Simulation summary

Compound & System & Theory & Remark & Result \\
\hline
a-SiO$_2$ after densification & one Xe atom, deepest energy well in a single cell, centered 2.77 Å from the closest atom of the undisturbed matrix, with a closest contact of 3.00 Å between Xe and O & r²SCAN on r²SCAN+rVV10 geometries & not checked against measurements; the glass is a bond-switching model & solution energy (from the free gas, negative if bound) 1.23 eV \\
one Co atom adsorbed on Si(111) with each topmost Si atom capped by a single F & - & r²SCAN+rVV10 & this method missed its lab check on metal adatoms; the adatom is metastable, as it's lower once it enters or rearranges the surface; it lies within the top layers, so is no ordinary adatom; may depend on the cell and k-mesh; an idealized termination & adsorption energy from the free atom (negative if bound) -3.278 eV \\